Calculated properties

rev-vdW-DF2//r²SCAN+rVV10 predicts that the etch step (*N)2(*NH)SiH + H2O(g) → (*N)2SiH(OH)···*NH2 (H2O adding across the Si-N back bond (to *NH)) on β-Si₃N₄(0001) with NH₂ and NH coverages of 6.0 and 6.0 nm⁻² (1.50 nm² cell) (remark: r2SCAN+rVV10 missed its lab check on barriers) has a forward barrier from the adsorbed state of 1.49 eV, a transition-state energy relative to the separated reactants of 1.10 eV and a reverse barrier of 0.63 eV.
ωB97M-V/SMD//B3LYP-D4 predicts that the second transition state of attack by aqueous HF with H₃O⁺ on the GeO₂ model cluster Ge(OH)F₂-OGe(OH)₃ (Ge–O cleavage pathway) (3 further explicit waters, etchant at 1 mol/L, its parts already together, associative path; at this point: Ge-O forms) has a Ge-O WBO (bond to leaving group) of 0.63, an IAO partial charge of the central Ge of 1.86 e, an IAO charge on the leaving O of -0.89 e and a WBI of the forming Ge–O bond of 0.05.
PBEsol gives a free-standing 1.81 nm thick (111) film of Pt (#225) (8 atomic layers) (remark: this method missed its lab check on elements' work functions) a work function of 5.86 eV.
ωB97M-V//ωB97X-D3(BJ) gives the breakup of free W(CO)(NO)⁺ into the CO⁺ fragment ion and its neutral partner W(NO) (remark: not checked against measurements; a ground state's spin is unsure; spin-contaminated) a dissociation energy (T = 0 K) of 8.45 eV.
r²SCAN-D4//ωB97X-D3(BJ) gives the gas-phase dissociative electron attachment e⁻ + Ru(allyl)I(CO) → RuI(CO)⁻ + allyl (remark: not checked against measurements) a thermochemical reaction threshold ΔE(0 K) of 0.64 eV.
HSE06 gives a titanium substitutional on lithium in ferroelectric LiO₃Ta (#161) (with the pure elements as reservoirs) (remark: a hybrid suits this metal reservoir poorly; not checked against measurements) a defect formation energy at the valence band maximum (q = -1) of 6.78 eV.
ωB97M-V//ωB97X-D3(BJ) predicts that gaseous OsO2 (name: osmium dioxide) has an Os 5d character of the excess-electron orbital in the relaxed anion of 93 %, an O 2p character of the excess-electron orbital in the relaxed anion of 6 % and a root-mean-square (RMS) radius of the orbital occupied by the extra electron in the geometry-optimized anion of 1.2 Å.
r²SCAN+rVV10 predicts that (Gd,Ti):HfO₂, tetragonal P42/nmc, 6.25% Gd plus 3.12% Ti cation-site substitution with compensating vacancies on 1.56% of O sites (stress-free, one quasi-random Hf29Gd2TiO63 cell) has a mean net Bader charge of Gd of 2.22 e, a mean net Bader charge of Hf of 2.73 e, a mean net Bader charge of Ti of 2.32 e and a mean net Bader charge of O of -1.37 e.
TASK on r²SCAN geometries gives Si₃Ge (P-4m2) with a substitutional In concentration of 2.5×10²⁰/cm³ (0.694% of Si lattice sites) (ordered alloy, periodic array of neutral dopants, site beside 2 Si and 2 Ge, at the undoped r2SCAN lattice, site symmetry mm2, no spin-orbit coupling) (remark: not checked against measurements; another form is close in energy, and other methods may prefer it) a depth of EF below the valence-band edge for rigid undoped-host bands with the same hole count of 0.164 eV and a N(EF) of the undoped host with rigid bands at the same hole concentration of 2.6e+21 per eV per cm³.
RPBE on rescaled rev-vdW-DF2 geometries gives I in place of one Si atom 5.1 Å below the Si-terminated PtSi(011) surface (axes b < a < c) (remark: the same calculation in rev-vdW-DF2 missed its lab check on pure metals) an energy to replace one silicon atom with iodine, referred to gaseous HI less half a molecule of H₂ and to solid silicon of 4.06 eV.
HSE06-D3(BJ)//r²SCAN+rVV10 gives the ligand transfer F* + AlCl(CH3)2 → Cl* + AlF(CH3)2, which hands Cl to a top Hf atom (originally bonded to 5 F and 1 O) on amorphous HfO₂ with 6.7 F/nm² (1.19 nm² cell) (remark: not checked against measurements; one patch of a glass that a learned potential made; the surface is metastable, as it has a lower form) a reactant adsorption energy before reaction (negative means binding) of -2.06 eV, a ΔE (separated reactants → separated products) of -0.01 eV, an energy of the adsorbed products relative to the separated reactants, before desorption of -1.91 eV and a reaction energy of the product desorption step of 1.90 eV.
ωB97M-V//ωB97X-D3(BJ) gives the gas-phase dissociation AlMeI2⁺ → AlMeI + I⁺ (remark: not checked against measurements) a dissociation energy (T = 0 K) of 4.74 eV.
r²SCAN+rVV10 gives Nb_5 on single-layer WSe₂ (lowest form found, unreacted with the surface) (remark: this method missed its lab check; the program warned about an electronic state) an Eb/n relative to isolated adatoms (positive = attractive) of 2.39 eV, a detachment energy of one atom to an isolated adatom of 3.70 eV, a ΔE per atom relative to bulk metal of 2.69 eV, a binding energy per atom relative to free atoms (positive = bound) of 4.07 eV and a binding energy relative to separate adsorbed clusters of 3 and 2 atoms (positive if bound) of 4.79 eV.
r²SCAN predicts that a recoiling Si atom in Si (Fd-3m) (bonded to 4 Si, 144-atom cell at 0 K, kicked along [-0.04 -0.73 1], 35° from pointing at a bonded neighbour, on a line that passes 0.6 Å from the Si atom 3.8 Å ahead, one trajectory after a recoil of 27.1 eV) (remark: not checked against measurements) has a maximum potential energy along the trajectory relative to the perfect crystal of 23.41 eV.
B3LYP-D4/C-PCM predicts that intermediate 2 of the Si(CH₃)₂(NH₂)-NHSiH₃ + HF₂⁻ reaction in water (Si–N scission, cluster model of SiCN) (3 further explicit waters, etchant at 1 mol/L, associative path; at this point: adduct) has a Si-N bond distance (bond to the leaving group) of 1.865 Å, a new-bond length d(Si–F) of 1.755 Å and an entering group–reaction centre–leaving group bond angle of 87 degrees.
HSE06 on r²SCAN geometries predicts that an O atom (bonded to 1 In, 1 Ga and 1 Zn; 2.86 Å from the defect) at an O vacancy holding two H (charge 0; as two H on metals; the missing O was bonded to 2 Ga and 2 Zn; nearest metals Ga at 1.8 Å, Zn at 2.1 Å, Ga at 2.7 Å, Zn at 2.7 Å and Zn at 3.6 Å) in a-InGaZnO₄ at a low density of 5.24 g/cm³ (remark: such values missed their lab check; a learned potential made the glass; includes a lasting rearrangement of the glass; the sign means little, as η is near 1) has a ¹⁷O quadrupolar coupling constant C_Q of -4.04 MHz.